compound; system; method; remark; result
gaseous Ru(allyl)Cl(CO); name: (allyl)(carbonyl)chlororuthenium; ωB97M-V//ωB97X-D3(BJ); -; "Ru 4d weight in the hole orbital created by vertical ionization 77 %; C 2p weight in the hole orbital created by vertical ionization 8 %; Cl 3p weight in the hole orbital created by vertical ionization 7 %; Ru 5s weight in the hole orbital created by vertical ionization 6 %; √⟨r²⟩ of the orbital emptied upon vertical ionization 1.4 angstrom"
electron-induced loss of a singly charged oxygen cation from gas-phase WO2H leaving neutral W(O)H and 2 free electrons; -; CCSD(T)//ωB97X-D3(BJ); "not checked against measurements; a large triples correction"; thermochemical onset at 0 K 20.88 eV